CoSi2 (space group Fm-3m), added C atom, having taken the site of one Co, which it pushed off / PBEsol + defect scattering theory (remark: not checked against measurements; less reliable, as a host atom has left its site; another form may be the real one; probably only metastable against splitting into two defects) / residual resistivity in the dilute limit: 20.4 μΩ cm per at.%